Calculated properties

- Ru$_2$MoNb$_3$(100) [#65], 8.9 Å film: GGA-PBEsol work function 4.58 eV
- Cd$_2$BaLi$_2$Ge$_2$(10$\bar{1}$1) [#166], 11.7 Å film: TM work function 3.46 eV
- Mo$_4$Zr(100) [#87], 14.3 Å film: r2SCAN meta-GGA work function 4.27 eV
- Ni$_6$Y$_2$B(111) [#225], 4.5 Å film: GGA-PBEsol work function 3.36 eV